Calculated properties

DFT-r2SCAN run on stannite Cu2HgSnSe4 (space group I-42m), element: Cu finished: r²SCAN minimum phonon wavenumber (q = 0 optical modes and cell-doubling modes) = 28 cm-1